Computed values

Ba2FeNbO6 (Amm2), +1.6% biaxial strain in the (001) plane / PBE / V/N 14 Å³/atom